[TASK] C on Si's site near the interface of SiO2 on 4H-SiC(11-20), 0.9 Å into the 4H-SiC from interface 1, at a site bonded to 3 C + 1 O (remark: one site in one model; the same calculation in HSE06 missed its lab check): (0/-1) charge transition level above the VBM of 4H-SiC = 2.62 eV